Simulation summary

* NaTl<sub>2</sub>HoI<sub>6</sub> (R3): r2SCAN+rVV10 conduction-band effective mass 1.80 m_0